DFT results

Calculations on the fcc Rh Σ11 (113)[1-10] symmetric tilt GB with Mg at the boundary (substitutional solute on the Rh site, 8.35 atoms nm⁻²) with r²SCAN yield a shortest Mg-Mg distance of 2.69 Å, a shortest Mg-Rh distance of 2.73 Å, a Bader charge of the Mg solute of 1.58 e and an expansion normal to the boundary, relative to the clean one of 0.10 Å.